Within DFT-r2SCAN, near-interfacial V_O defect with one H atom added, a-Al2O3 on a-InGa3Zn2O8 (0.8 Å into the a-InGa3Zn2O8 from interface 2) (remark: one site in one model; shallow levels aren't counted; the passivant doesn't stay bonded at the defect; includes a wider rearrangement of the stack) is found to have a lowest-formation-energy charge state across the whole amorphous InGa3Zn2O8 band gap of 3 e. near-interfacial V_O defect with one F atom added, a-HfO2 on a-InGa3Zn2O8 (5.8 Å into the a-HfO2 from interface 1) was studied in DFT-r2SCAN (remark: one site in one model; shallow levels aren't counted), where its lowest-formation-energy charge state across the whole amorphous InGa3Zn2O8 band gap equals 1 e.